Calculated properties

indium(III) phosphide, Ta atom occupying an In lattice site (Ta_In), charge +2, defect conc. 1E20 cm-3, w/o free-carrier scattering | PBEsol (partly with r2SCAN force constants) + T-matrix and Boltzmann transport (remark: the same calculation in r2SCAN missed its lab check on dopants that give free carriers; from a small supercell, whose images affect the defect strongly) | lattice thermal conductivity κ_L at 300 K in the mass-only approximation for defect scattering 29.1 W/m·K
3C-carborundum, Ru atom occupying a Si lattice site (Ru_Si), charge state q = 0 | PBEsol (partly with r2SCAN force constants) + T-matrix and Boltzmann transport (remark: the same calculation in r2SCAN missed its lab check; may not be converged in the phonon mesh; from a small supercell, whose images affect the defect strongly) | lattice thermal conductivity at 300 K for a defect concentration of 1 × 10¹⁷ cm⁻³ 478 W/m·K | lattice thermal conductivity at 300 K for a defect concentration of 1 × 10¹⁸ cm⁻³ 451 W/m·K | lattice thermal conductivity κ_l (300 K, 1e19 defects/cm³) 365 W/m·K | lattice contribution to the thermal conductivity at 300 K with 1 × 10²⁰ defects per cm³ 202 W/m·K